Computed values

At the HSE06 hybrid DFT level, V_Hf^{0} in HfSn2SiO6 in R3 (supercell size: 40 atoms) (remark: doubtful) shows a net spin magnetisation per cell of 2 μ_B and a maximum site-projected spin moment of 0.269 μ_B.
At the r2SCAN meta-GGA level, a (001) film of Mg2YNi (about 12 Å thick (on the ordered crystal's own axes), with In for the outermost Mg) shows a WF of 4.02 eV.
According to PBEsol+DMFT, the CuNiZrSi2 (100) surface in I-4m2 (d_slab = 5.6 Å) has a maximum long-time d-shell magnetic moment in the paramagnetic phase of 0.083 μ_B, a largest equal-time local magnetic moment of any d shell of 0.972 μ_B and a mass enhancement factor of 1.068.
According to MS-B86bl, the SnNbTi2 (001) surface in Cmcm (d_slab = 9.4 Å) has a near-Fermi-level density of states (DOS, window half-width ≈ 0.2 eV) of 1.081 states/eV per atom.